First-principles data

Crystal & Symmetry & Functional & Slope of ln(magnetic moment) vs. ln(volume) & Bulk modulus [GPa] \\
\hline
VZn15 & P-6m2 & r2SCAN & 0.82 & 94.5 \\